compound; space group; functional; result
NiInPaS3; Cmcm; r2SCAN shifted to the HSE06 gap; "refractive index at long wavelengths 3.24; electronic permittivity 10.5; refractive index at 589 nm 3.83; birefringence at long wavelengths 0.630; birefringence at 589 nm 1.212; onset of direct absorption at 1 per μm 1.40 eV"
VNbO₄; C2/m; r2SCAN+U; "mean Bader basin volume (Nb) 9.6 Å³; mean Bader basin volume (V) 8.0 Å³; mean Bader basin volume (O) 14.5 Å³"